α-quartz silica in #154 was studied in DFT (r2SCAN), where its E_f equals -3.06 eV atom⁻¹. In experiments on it, the formation enthalpy is -217 kcal/mol (α-quartz). Within DFT-PBEsol, NaLaSn2O6 in #123 is found to have an E_f of -2.19 eV atom⁻¹.